[r2SCAN meta-GGA] CuBeAl2GeAs3S2 (C222): bulk modulus = 81 GPa
[r2SCAN meta-GGA] SrMgO₂ (Pnma, no. 62): bulk modulus = 111 GPa
[r²SCAN+U] TaMoO4 (Cmmm): bulk modulus = 228 GPa
[r2SCAN meta-GGA] Li₃BiSn₂O₈ (P4₃2₁2, no. 96): bulk modulus = 79 GPa